First-principles data

* clean GaAs(111)B-2×2, reaction In(CH3)3(g) → In(CH3)2* + CH3* (dissociative adsorption) at two atoms of one trimer (bare As and bare As), 1.66 nm² cell: rev-vdW-DF2//r²SCAN+rVV10 (remark: r2SCAN+rVV10 missed its lab check on barriers) activation barrier (from the adsorbed state) 1.17 eV, transition-state energy (relative to the separated reactants) 0.67 eV, overall barrier (largest rise from any state to a later one) 1.17 eV
* monoclinic HfO2 in P21/c, P on O's site, charge 0, spin 1/2, on the O site with 3 Hf at a mean 2.08 Å, about C1 symmetry, nucleus: O with 3 Hf at 2.06 to 2.15 Å, 3.12 Å from the atom with the most spin: r²SCAN on HSE06 geometries (remark: this charge is never the stable one) quadrupole coupling eQVzz/h of ¹⁷O -0.67 MHz, net spin on the atom (in its Voronoi cell) 0.028 electrons
* otherwise passivated Si(001)-(2×1):Cl surface, reaction Si3H8(g) → SiH(SiH3)2* + H* (dissociative adsorption) at the two atoms of one dimer (bare Si and bare Si), 2.36 nm² cell: rev-vdW-DF2//r²SCAN+rVV10 (remark: not checked against measurements) adsorption energy before reaction (negative if bound) -0.79 eV, reaction energy (from the separated reactants to the product) -2.40 eV
* gas-phase dissociative electron attachment e⁻ + MoO2Cl2(NHMe2) → MoO2Cl(NHMe2)⁻ + Cl: B2GP-PLYP-D3(BJ)//ωB97X-D3(BJ) (remark: not checked against measurements) thermochemical threshold energy at 0 K 2.52 eV
* gas-phase dissociative ionization e⁻ + furan → C4H3O⁺ (SMILES [c]1ccoc1) + H + 2 e⁻: B2GP-PLYP-D3(BJ)//ωB97X-D3(BJ) (remark: this method's mean absolute error is over its lab check's limit) thermochemical threshold energy at 0 K 13.99 eV
* CH3OH* → CH3O* + H* on Cp-precovered Mo(110) (2.3 Cp/nm²), 1.75 nm² cell: harmonic transition-state theory on rev-vdW-DF2 (remark: this method missed its lab check on clean surfaces' barriers; the barrier may be too high, as the path starts above the reactants' lowest state; any barrier to entering the layer is left out) log10 of the reaction probability per collision from the gas (300 °C, if the layer doesn't block it) -0.2
* B solute atom at the [1-10]-axis Σ11 symmetric tilt CSL boundary on the (113) plane of fcc Rh, one solute atom per 0.84 nm²: r²SCAN (remark: this method missed its lab check) segregation energy from an interstitial site in bulk Rh (negative if bound) (most stable site) -0.84 eV
* rutile IrO2, (100) top surface, current in that plane and perpendicular to [001], single crystal with fully diffuse surfaces: r²SCAN + a Boltzmann size-effect model (remark: not checked against measurements; its bulk resistivity comes from a calculation that missed its lab check) square-wire resistivity at 295 K (5 nm wide) 25.9 μΩ cm, square-wire resistivity at 295 K (10 nm wide) 16.8 μΩ cm, square-wire resistivity at 295 K (20 nm wide) 11.9 μΩ cm